We ran r2SCAN meta-GGA on a neutral vacant silicon site (3-fold site) in Si5C3 (I-42m) (40-site supercell, μ_C at the C-rich limit) (remark: doubtful: a label or description may not fit the structure that was computed) and found that its E_form is 2.70 eV.

When a neutral scandium-on-zinc antisite defect in ZnSc3O (Pm-3m) (pure-element reservoirs, 40-atom supercell) is calculated with optPBE-vdW, the E_form is 2.23 eV.

When a neutral Ba interstitial in Ba2PtZn3Ga4 (P-4m2) (30-atom cell, from the pure elements) is calculated with HSE06 hybrid DFT (remark: doubtful: it includes the strain energy of another functional's geometry), the E_form is 3.51 eV.

When a neutral vacant oxygen site (site 1 of 3) in RbO4Br (Pnma) (pure-element reservoirs, 48-atom supercell) is calculated with r2SCAN meta-GGA, the E_form is -0.49 eV.

When a neutral hydrogen interstitial in GaIn3N2As2 (Cm) (pure-element reservoirs, 48-atom supercell) is calculated with HSE06 hybrid DFT (remark: doubtful: it includes the strain energy of another functional's geometry), the E_form is 0.00 eV.

We ran WC on a neutral aluminum-on-ruthenium antisite defect in Al2PtRu (P4/mmm) (pure-element reservoirs, 32-atom supercell) (remark: doubtful: it includes the strain energy of another functional's geometry) and found that its E_form is 2.10 eV.

When a neutral Al vacancy in Mn2FeAl (F-43m) (32-atom cell, from the pure elements) is calculated with MACE-MPA-0 (machine-learned potential), the E_form is 2.07 eV.

When a neutral vacant copper site in khatyrkite (CuAl2) (24-site supercell, μ_Al at the Al-rich limit) is calculated with PET-MAD-S 1.6 (machine-learned potential), the E_form is 0.67 eV.

We ran MACE-MPA-0 (machine-learned potential) on a neutral vacant nitrogen site (site 1 of 2) in In7N2PAs4 (Imm2) (pure-element reservoirs, 28-atom supercell) and found that its E_form is 0.05 eV.

We ran GGA-PBEsol on a neutral vacant bismuth site (next to 5 O) in Bi2AgO3F (P21/m) (pure-element reservoirs, 28-atom supercell) and found that its E_form is 5.56 eV.

We ran r2SCAN meta-GGA on a neutral In vacancy in Fe6ZnInN2 (Fm-3m) (40-atom cell, from the pure elements) (remark: doubtful: it includes the strain energy of another functional's geometry) and found that its E_form is 1.03 eV.

When a neutral vacant aluminum site (site 1 of 6) in Al6NiRu3 (Amm2) (pure-element reservoirs, 30-atom supercell) is calculated with HSE06 hybrid DFT (remark: doubtful: it includes the strain energy of another functional's geometry), the E_form is 3.67 eV.

We ran GGA-PBEsol on a neutral vacant barium site in Mg6Ba2Ge3 (P31m) (pure-element reservoirs, 33-atom supercell) and found that its E_form is 2.95 eV.

When a neutral C vacancy in Sc2C (R-3m) (36-atom cell, Sc-rich) is calculated with DFT-LDA (remark: doubtful: it includes the strain energy of another functional's geometry), the E_form is 0.21 eV.

When a neutral vacant nitrogen site (next to 1 Hf and 5 Zr) in MoZr4HfN6 (Pm) (pure-element reservoirs, 24-atom supercell) is calculated with r2SCAN+SOC (remark: doubtful: it includes the strain energy of another functional's geometry), the E_form is 3.57 eV.

When a neutral P vacancy in Ba2Ca2PBiO (I4mm) (35-atom cell, from the pure elements) is calculated with AM05 (remark: doubtful: it includes the strain energy of another functional's geometry), the E_form is 4.10 eV.

When a neutral vacant aluminum site (12-fold site) in Al8Fe4Lu (I4/mmm) (pure-element reservoirs, 26-atom supercell) is calculated with GGA-PBEsol, the E_form is 2.72 eV.

When a neutral vacant hafnium site (site 1 of 3) in Ti2Hf3Se9Te (P3m1) (pure-element reservoirs, 45-atom supercell) is calculated with r2SCAN+SOC (remark: doubtful: it includes the strain energy of another functional's geometry), the E_form is 7.71 eV.

We ran GGA-PBEsol on a neutral vacant carbon site (next to 1 Ta and 5 Ti) in Ta3Ti5C4 (Cm) (pure-element reservoirs, 24-atom supercell) and found that its E_form is 2.80 eV.

We ran GGA-PBEsol on a neutral vacant germanium site in Nb5Ge (Cmmm) (24-site supercell, μ_Ge at the Ge-rich limit) and found that its E_form is 3.44 eV.

When a neutral Ag vacancy (next to 9 Ag and 3 Cu) in Ag2Cu2Al3 (R3m) (28-atom cell, from the pure elements) is calculated with r2SCAN+SOC (remark: doubtful: it includes the strain energy of another functional's geometry), the E_form is 0.87 eV.

When a neutral vacant gallium site (site 2 of 3) in ordered In0.375Ga0.625P (Amm2) (pure-element reservoirs, 32-atom supercell) is calculated with HSE06 hybrid DFT (remark: doubtful: it includes the strain energy of another functional's geometry), the E_form is 5.29 eV.

We ran GGA-PBEsol on a neutral vacant chromium site (site 2 of 2) in SnCr2ZnO6 (R3) (pure-element reservoirs, 40-atom supercell) and found that its E_form is 3.99 eV.

We ran PET-OMat-S (machine-learned potential) on a neutral aluminum-on-rhodium antisite defect in Al4Co3Rh (P4/mmm) (pure-element reservoirs, 32-atom supercell) and found that its E_form is 2.49 eV.